First-principles data

HSE06 predicts that In3Al2P4Sb (Imm2) (ε_[100] = -1.6%, uniaxial) has a largest In–ligand distance in the first coordination shell of 2.745 Å and a mean ε_trans of 0.416 %. r2SCAN predicts that IrIn2 (C2/m) (+4.5% biaxial strain in the (001) plane) has a largest In–ligand distance in the first coordination shell of 3.362 Å and a relative change in the (001) interplanar spacing of -5.167 %. r2SCAN gives orthorhombic Ba2In2O5 ((001)-plane biaxial strain: +2%) a largest In–ligand distance in the first coordination shell of 2.378 Å and a relative change in the (001) interplanar spacing of -1.614 %. r2SCAN predicts that In4GaAsSb4 (Imm2) (at a pressure of 3 GPa) has a largest In–ligand distance in the first coordination shell of 2.770 Å and a volume change of -5.424 %. r2SCAN gives Y2ScInN4 (Cmmm) (-3% uniaxial strain along [010]) a largest In–ligand distance in the first coordination shell of 2.459 Å and a mean ε_trans of 0.895 %. r2SCAN predicts that InB4N5 (Imm2) (at 1.5 GPa) has a largest In–ligand distance in the first coordination shell of 2.055 Å and a volume change of -0.485 %. r2SCAN gives brownmillerite Sr2In2O5 (Ima2) a largest In–ligand distance in the first coordination shell of 2.261 Å. r2SCAN gives RbTlIn2Cl4 (P2/m) ((010)-plane biaxial strain: +3.6%) a largest In–ligand distance in the first coordination shell of 3.353 Å and a relative change in the (010) interplanar spacing of -4.006 %. r2SCAN gives Pd2InF8 (C2/m) (+1% uniaxial strain along [010]) a largest In–ligand distance in the first coordination shell of 2.093 Å and a mean ε_trans of -0.352 %. r2SCAN predicts that Cu2In (Cmcm) ((001)-plane biaxial strain: +1%) has a largest In–ligand distance in the first coordination shell of 3.417 Å and a relative change in the (001) interplanar spacing of -0.955 %. r2SCAN gives CaCuIn2 (Cmcm) (at a pressure of 0.5 GPa) a largest In–ligand distance in the first coordination shell of 3.486 Å and a volume change of -0.863 %. r2SCAN gives CuInSSe (I212121) (ε_[001] = -2.25%, uniaxial) a largest In–ligand distance in the first coordination shell of 2.592 Å and a mean ε_trans of 0.900 %. r2SCAN gives Pd4AuIn (C2/m) (at a pressure of 12 GPa) a largest In–ligand distance in the first coordination shell of 2.815 Å and a volume change of -6.035 %. r2SCAN predicts that La2InGa3Al4 (Amm2) has a largest In–ligand distance in the first coordination shell of 2.755 Å. r2SCAN predicts that In6PSb5 (C222) (at a pressure of 2 GPa) has a largest In–ligand distance in the first coordination shell of 2.811 Å and a volume change of -3.818 %. r2SCAN gives InGaAl4P2As4 (Cm) ((100)-plane biaxial strain: +2%) a largest In–ligand distance in the first coordination shell of 2.642 Å and a relative change in the (100) interplanar spacing of -0.962 %. r2SCAN predicts that perovskite BiInO3 (Pna21) ((001)-plane biaxial strain: +1.2%) (remark: doubtful: two programs disagree under PBEsol) has a largest In–ligand distance in the first coordination shell of 2.252 Å.